When a (101) slab of iron gallium silicide (Fe$_6$GaSi) (P4/mmm) (terminated by 2 Fe over 2 Fe and GaSi) is calculated with r²SCAN, the work function Φ is 3.90 eV.
When a (001) slab of barium magnesium germanide (BaMg$_4$Ge$_3$) (P4/mmm) (terminated by a half layer of Ba over Ge) is calculated with r²SCAN, the work function Φ is 2.75 eV.
We ran r²SCAN on a (001) slab of zirconium nickel silicide (ZrNiSi) (Pnma) (terminated by Ni over Si) and found that its work function Φ is 4.32 eV.
When a (001) slab of MoSi2-type CuHf$_2$ (I4/mmm) (terminated by Hf over Hf) is calculated with r²SCAN, the work function Φ is 3.93 eV.
We ran r²SCAN on the (110) surface of CuMg3O4 (Pm-3m) (ending in CuMgO2 over Mg2O2) and found that its work function Φ is 5.11 eV.
We ran r²SCAN on a (331) slab of Sr-Ir compound Sr$_2$Ir (Fm$\bar{3}$m) (terminated by Sr over Ir) and found that its work function Φ is 2.58 eV.
We ran r²SCAN on a (011) slab of magnesium zinc rhodium oxide (MgZnRhO$_4$) (Imma) (terminated by Zn over 3 O) and found that its work function Φ is 6.30 eV.
When a (001) slab of Ca-Mg-Pd compound Ca$_3$MgPd$_3$ (Cmcm) (terminated by a half layer of Mg over Pd) is calculated with r²SCAN, the work function Φ is 3.19 eV.